Computed values

Calculations on BaBiO2I (Cmcm) with r2SCAN yield a formation energy of -2.0 eV per atom.

With harmonic phonons (r²SCAN, with PBE+U's Born charges), we obtain for LiFe2O3 (Immm) a lowest optical phonon at Γ (negative if imaginary) by r2SCAN of 192 cm⁻¹, a highest phonon at Γ without the LO shift by r2SCAN of 558 cm⁻¹, a lowest phonon among the waves that double the cell (negative if imaginary) by r2SCAN of 121 cm⁻¹ and a top of the phonon spectrum by r2SCAN of 1136 cm⁻¹.

Calculations on Ca$_{2}$MgGaN$_{3}$ (Cm, monoclinic) with LDA yield a largest longitudinal piezoelectric stress coefficient e of 0.65 C/m², a largest longitudinal piezoelectric strain coefficient d of 4.2 pC/N, a largest longitudinal piezoelectric voltage coefficient g of 23.1 mV m/N, a largest piezoelectric shear coefficient of any cut of 9.4 pC/N, a hydrostatic piezoelectric coefficient of 4.4 pC/N and a largest coupling k² of a plate's longitudinal thickness vibration of 1.4 %.

Calculations on La$_{3}$Th (P6$_{3}$/mmc, hexagonal) with r²SCAN+rVV10 yield a density of 7.72 g/cm³, a cohesive energy of 4.68 eV/atom and a states at Fermi level of 1.766 per eV per atom.

With r²SCAN+rVV10, we obtain for KZnP (P$\bar{6}$m2, hexagonal) a density of 3.14 g/cm³, an energy above competing phases of 8 meV/atom and a cohesive energy of 2.62 eV/atom.

Calculations on NaCaLuH$_{6}$ (P$\bar{6}$, hexagonal) with G₀W₀@r²SCAN yield a least direct gap by G0W0 from r2SCAN of 5.86 eV and an excess of the least direct gap over the band gap by G0W0 from r2SCAN of 0.60 eV.

Calculations on rutile-type ZrO$_{2}$ with DD-r²SCANH with spin-orbit coupling yield an excess of the least direct gap over the band gap by DD-r2SCANH of 0.00 eV.

In the lab, Tb2Si2O7 (P-1) shows a density of 5930 kg/m³, or 5.93 g/cm³ (293 K). With r2SCAN, we obtain for Tb$_{2}$Si$_{2}$O$_{7}$ (Pnma, orthorhombic) a density of 5.70 g/cm³ and an energy above competing phases of -20 meV/atom.

With HSE06, we obtain for SnTa$_{2}$O$_{6}$ (C2/c, monoclinic) a computed least direct gap of 3.05 eV.

Calculations on La$_{2}$Ge$_{2}$NH (Amm2, orthorhombic) with r2SCAN yield a net magnetic moment of 0.0 μB per atom.

Calculations on RbTlIn3Br5 (P1) with HSE06 yield a computed least direct gap of 2.55 eV.

With r2SCAN, we obtain for Ca$_{2}$MgCd$_{2}$ (P4/mbm, tetragonal) a volume of 28 Å³ per atom.

With r²SCAN+rVV10, we obtain for kotulskite (PdTe) (P63/mmc) a net magnetic moment of 0.0 μB per atom.

With r2SCAN, we obtain for CoPdBeAl (P4mm, tetragonal) a volume of 11 Å³ per atom.

Calculations on KGeSiH (P-3m1) with r²SCAN with independent particles and r²SCAN's gap, at long wavelengths yield a long-wave birefringence by independent particles of 0.585 and a long-wave refractive index by independent particles of 2.88.

With a learned potential, harmonic, on a structure that the potential relaxed and DFT didn't, we obtain for LiCaLaN$_{2}$ (P3m1, trigonal) a lowest optical phonon at Γ (negative if imaginary) by a learned potential of 108 cm⁻¹, a highest phonon at Γ without the LO shift by a learned potential of 521 cm⁻¹, a lowest phonon among the waves that double the cell (negative if imaginary) by a learned potential of 58 cm⁻¹, a most imaginary phonon (negative, or 0 if there is none) by a learned potential of 0 cm⁻¹, a top of the phonon spectrum by a learned potential of 562 cm⁻¹ and a mean phonon frequency by a learned potential of 281 cm⁻¹.

Calculations on Zr$_{3}$Ir (I$\bar{4}$2m, tetragonal) with r²SCAN+rVV10 (remark: the magnetic order is undecided) yield a net magnetic moment of 0.1 μB per atom.

Calculations on Ca$_{2}$IrH$_{5}$ (I4mm, tetragonal) with G₀W₀@r²SCAN (with r²SCAN's spin-orbit coupling added) yield a computed least direct gap by G0W0 with spin-orbit coupling of 2.03 eV and a computed excess of the least direct gap over the band gap by G0W0 with spin-orbit coupling of 0.00 eV.

With HSE06, we obtain for TlPdPS4 (I4/mcm) a computed band gap of 1.9 eV.

With LDA, we obtain for Ba$_{2}$CdH$_{6}$ (Fm$\bar{3}$m, cubic) a net magnetic moment of 0.0 μB per atom.

With PBEsol, of the electrons alone, we obtain for RbBO$_{2}$ (Fd$\bar{3}$m, cubic) a refractive index of 1.849 and a birefringence of 0.000.

Calculations on Ti$_{2}$O$_{3}$(C$_{2}$O$_{4}$) (P$\bar{1}$, triclinic) with r²SCAN+rVV10 yield a formation energy of -2.3 eV per atom.

Calculations on K$_{2}$BaCl$_{4}$ (I4/mmm, tetragonal) with r²SCAN+rVV10 yield a formation energy of -2.6 eV per atom.

With r2SCAN, we obtain for Li2BiSbO6 (C2) a volume of 12 Å³ per atom.